r²SCAN molecular dynamics run on pristine Al(110) after an uptake of 6.7 F atoms nm⁻², recoil ejection of AlF from the surface, 4.446 eV outward recoil normal to the surface applied to all of AlF including shared ligands, one trajectory, 7 Al-Al and 1 F-Al bonds to the surface, Al 3.85 Å below the highest atom, A = 0.90 nm², T = 0 K finished: AlF height at 13.79 fs relative to its initial position = 0.57 Å, AlF height at 26.03 fs relative to its initial position = 1.01 Å, AlF height at 47 fs relative to its initial position = 1.54 Å, AlF height at 79.69 fs relative to its initial position = 2.02 Å, AlF height at 128.72 fs relative to its initial position = 2.51 Å, AlF height at 171.22 fs relative to its initial position = 3.01 Å